GGA-PBEsol run on Cd1 Mg2 Te5 Zn2 (space group I4̄m2) finished: bulk modulus B = 42 GPa
GGA-PBEsol run on Li2NiO2 (space group P-3m1), (0001) surface, 9.9 Å film finished: electron affinity = 1.2 eV
r2SCAN0 run on Cd5 Mg1 S2 Te4 (space group Cm), neutral Mg self-interstitial (Mgᵢ), 24-atom cell finished: computed largest energy gap near the Fermi level = 1.954 eV, computed energy separation between the highest filled and lowest empty states = 1.954 eV
rev-vdW-DF2 run on Hg1 Pb2 Sr4 (space group R3̄m) (remark: doubtful: the gap is so narrow that the bands may be crossed or inverted) finished: computed minimum direct band gap = 0.298 eV
PET-OMAD-S (machine-learned potential) run on Co1 Ge2 Ir1 V2 (space group Pm), W substituting for vanadium (W_V) (site 2 of 8), 1 in 16 finished: ΔE_sub = 1.1 eV
rVV10 run on Hf1 Se8 Sn1 Ta2 (space group P2/m), freestanding sheet, 1 layer finished: formation energy from the elements = -0.7 eV atom⁻¹
MACE-MPA-0 (machine-learned potential) run on Mg2HgZnS4 (space group I-42m) finished: arithmetic mean of the Voigt and Reuss shear moduli = 21.00 GPa, E_VRH = 56.20 GPa, elastic constant C11 = 73.99 GPa, elastic constant C12 = 51.27 GPa, elastic constant C13 = 49.50 GPa, elastic constant C33 = 72.06 GPa
r2SCAN+SOC run on Mo1 W6(001) slab (space group I4/mmm), 11.0 Å film (remark: doubtful: it includes the strain energy of another functional's geometry) finished: surface energy σ = 4.4 J/m2
r2SCAN meta-GGA run on C8 Si5 Ta3 (space group Pm) finished: DOS near EF (about ±0.4 eV) = 0.318 states/eV per atom
r2SCAN+rVV10+SOC run on Hf2 Ni1 (space group I4/mcm), Cu substituting for Ni (Cu_Ni), 25% Cu (remark: doubtful: the average over energy may be far from the value at the Fermi level itself, and can even change the other way) finished: DOS near EF (about ±0.4 eV) = 0.998 states/eV per atom
PET-MAD-S 1.6 (machine-learned potential) run on In4 Rh1 (space group P4/mmm) finished: minimum optical phonon frequency ω_min at the Γ point (imaginary modes negative) = 48.61 cm⁻¹
optB88-vdW run on Hf2 N1(010) slab (space group Pnnm), 10.9 Å film (remark: doubtful: it includes the strain energy of another functional's geometry) finished: surface energy σ = 2.7 J/m2
MACE-MPA-0 (machine-learned potential) run on In1 Pd1 Sr1 (space group P31m), neutral In vacancy (V_In), 27-atom cell, from the pure elements finished: energy of formation = 1.2 eV
r2SCAN meta-GGA run on monoclinic EuI₂, Te substituting for I (Te_I) (4-fold site), 1 in 16 finished: ΔE_sub = 1.1 eV
r2SCAN+rVV10 run on K2 O4 Os1 Rb1(100) slab (space group I4̄m2), 12.7 Å film finished: ionisation energy = 3.6 eV
GGA-PBEsol run on TiTaW2 (space group P4mm), neutral H interstitial, 32-atom cell finished: DOS near EF (about ±0.4 eV) = 1.018 states/eV per atom
r2SCAN meta-GGA run on Co3 Ru2(100) slab (space group C2/m), 10.9 Å film finished: surface energy σ = 2.7 J/m2
HSE06 hybrid DFT run on Co6 V7(101̄1) slab (space group R3̄m), 11.9 Å film (remark: doubtful: it includes the strain energy of another functional's geometry) finished: surface energy σ = 3.3 J/m2
r2SCAN meta-GGA run on Ti2ZnN (space group P63/mmc) finished: DOS near EF (about ±0.4 eV) = 0.496 states/eV per atom
DD-PBE0 run on I1 Li2 O6 Y1 (space group R3̄) finished: computed largest energy gap near the Fermi level = 6.180 eV, computed energy separation between the highest filled and lowest empty states = 6.180 eV
r2SCAN+D3(BJ) run on As2 Mg1 Sc1 Zn1 (space group P3m1) finished: computed electronic band gap = 0.0 eV
PET-OMat-S (machine-learned potential) run on Sc3In2Te6 (space group C2/m) finished: arithmetic mean of the Voigt and Reuss shear moduli = 17.82 GPa, E_VRH = 44.29 GPa, ν_VRH = 0.242, polycrystalline longitudinal sound velocity = 3.140 km s⁻¹, transverse sound velocity vt of the polycrystalline aggregate = 1.831 km s⁻¹, θD from elastic constants = 190.3 K
r2SCAN meta-GGA run on Ga3 In1 N2 Sb2 (space group Cm) finished: minimum atomic pair distance r_min = 1.961 Å
DD-r2SCANH run on Hg1 S4 Te2 Zn5 (space group R3), Cl substituting for S (Cl_S) (site 1 of 2), 1 in 8 finished: computed largest energy gap near the Fermi level = 0.641 eV, computed energy separation between the highest filled and lowest empty states = 0.564 eV, total magnetic moment per cell = 1 Bohr magnetons, highest spin moment of any atom = 0.307 Bohr magnetons